CH6BF4N3 in R3m, at 3 GPa by r2SCAN+D3(BJ) (remark: without LO-TO splitting) => highest Γ-point phonon frequency 3651 cm^-1
TiYH6 in Fm-3m by SevenNet-l3i5 (machine-learned potential) (remark: without LO-TO splitting) => highest Γ-point phonon frequency 2126 cm^-1
FeNiSn in F-43m by DFT-PBEsol (remark: without LO-TO splitting) => highest Γ-point phonon frequency 243 cm^-1
calcium thioaluminate in I422 by DFT-PBEsol (remark: without LO-TO splitting) => highest Γ-point phonon frequency 508 cm^-1
BiLa6Se8 in Fm-3m by DFT-r2SCAN (remark: without LO-TO splitting) => highest Γ-point phonon frequency 178 cm^-1
AlFeCuTi in F-43m by DFT-HSE06 (remark: without LO-TO splitting) => highest Γ-point phonon frequency 319 cm^-1
Mo5Ni in Cmmm by EAM (force field) (remark: without LO-TO splitting) => highest Γ-point phonon frequency 280 cm^-1
SrAg2Te2 in P-3m1 by rev-vdW-DF2 (remark: without LO-TO splitting) => highest Γ-point phonon frequency 127 cm^-1
NbSn2AlO6 in Amm2 by MACE-MPA-0 (machine-learned potential) (remark: doubtful: it relaxed to a cell whose proportions differ from the given one's by over 8%; without LO-TO splitting) => highest Γ-point phonon frequency 646 cm^-1
C4H3BrN2 in P21/c, 3 GPa by HSE06+D3(BJ) (remark: without LO-TO splitting) => highest Γ-point phonon frequency 3227 cm^-1
AlIn2NAs2 in P-3m1 by PET-OMAD-S (machine-learned potential) (remark: without LO-TO splitting) => highest Γ-point phonon frequency 238 cm^-1
ordered Mg0.4Cd0.4Zn0.2Se in R3m by MACE-MPA-0 (machine-learned potential) (remark: without LO-TO splitting) => highest Γ-point phonon frequency 269 cm^-1
ordered Ga0.25Al0.75P in Pmm2, biaxially strained by +0.75% in the (100) plane by GAM (remark: without LO-TO splitting) => highest Γ-point phonon frequency 431 cm^-1
Sn3Pb4S6Se in Cm by PET-OMAD-S (machine-learned potential) (remark: without LO-TO splitting) => highest Γ-point phonon frequency 215 cm^-1
MnTi4 in I4/m by PET-OMat-S (machine-learned potential) (remark: without LO-TO splitting) => highest Γ-point phonon frequency 289 cm^-1
SnHfZn3O7 in I4mm by MACE-MPA-0 (machine-learned potential) (remark: without LO-TO splitting) => highest Γ-point phonon frequency 808 cm^-1